First-principles data

Q: What does DD-PBE0 on HSE06 geometries give for the vacancy–H complex (v_Si–H_i) in 4H-SiC (4H polytype, charge -1, spin 1, on the hexagonal site of Si, about C3v symmetry, nucleus: Si with 4 C at 1.83 to 1.90 Å, 1.83 Å from the atom with the most spin, mean of 3 alike) (remark: the isotropic part lacks core polarization)?
A: The isotropic ²⁹Si hyperfine coupling a is 11.4 MHz and the axial ²⁹Si hyperfine coupling b (A∥ = a + 2b) is 0.07 MHz.

Task: estimate the PBEsol on HSE06 geometries result for Zn on Si's site next to Zn on Si's site in diamond cubic Si (Fd-3m) (charge 0, spin 1, about D3d symmetry, nucleus: Si with 4 Si at 2.34 to 2.36 Å, 2.34 Å from the atom with the most spin, mean of 12 alike) (remark: the ground state is unsure; probably depends on the cell's size; the isotropic part lacks core polarization).
Answer: isotropic ²⁹Si hyperfine coupling a 0.45 MHz and axial ²⁹Si hyperfine coupling b (A∥ = a + 2b) -0.93 MHz

Q: What does HSE06 give for the Al–H complex (Al_Si–H_i) in sinoite (Si2N2O) (charge -1, spin 1/2, about C1 symmetry, nucleus: Si with 1 O at 1.62 Å and 3 N at 1.71 to 1.73 Å, 2.89 Å from the atom with the most spin) (remark: this charge is never the stable one; the isotropic part lacks core polarization)?
A: The isotropic ²⁹Si hyperfine coupling a is -1.03 MHz and the axial ²⁹Si hyperfine coupling b (A∥ = a + 2b) is -0.52 MHz.

Q: What does DD-PBE0 on HSE06 geometries give for interstitial Ag in alpha-quartz SiO2 (P3221) (charge +2, spin 1/2, about C2 symmetry, nucleus: Si with 4 O at 1.59 to 1.66 Å, 3.36 Å from the atom with the most spin, mean of 2 alike) (remark: the isotropic part lacks core polarization)?
A: The isotropic ²⁹Si hyperfine coupling a is 2.19 MHz and the axial ²⁹Si hyperfine coupling b (A∥ = a + 2b) is -0.28 MHz.

Q: What does r2SCAN on HSE06 geometries give for the vacancy–O complex (v_Si–O_i) in β-Si3N4 (charge -3, spin 1/2, about Cs symmetry, nucleus: Si with 4 N at 1.72 to 1.75 Å, 2.47 Å from the atom with the most spin, mean of 2 alike) (remark: the isotropic part lacks core polarization)?
A: The isotropic ²⁹Si hyperfine coupling a is -0.36 MHz and the axial ²⁹Si hyperfine coupling b (A∥ = a + 2b) is -2.75 MHz.

Task: estimate the HSE06 result for the Si–O complex (Si_In–O_i) in bixbyite In2O3 (charge +2, spin 1/2, on the In site with 6 O at a mean 2.19 Å, about C1 symmetry, nucleus: Si with 6 O at 1.73 to 1.92 Å, part of the defect, 1.87 Å from the atom with the most spin) (remark: the isotropic part lacks core polarization).
Answer: isotropic ²⁹Si hyperfine coupling a 13.2 MHz and axial ²⁹Si hyperfine coupling b (A∥ = a + 2b) -0.39 MHz

Q: What does r2SCAN on HSE06 geometries give for an oxygen divacancy (v_O–v_O) in zircon-type HfSiO4 (charge -3, spin 1/2, about C1 symmetry, nucleus: Si with 4 O at 1.59 to 1.64 Å, 3.21 Å from the atom with the most spin) (remark: the isotropic part lacks core polarization)?
A: The isotropic ²⁹Si hyperfine coupling a is -21.0 MHz and the axial ²⁹Si hyperfine coupling b (A∥ = a + 2b) is -1.28 MHz.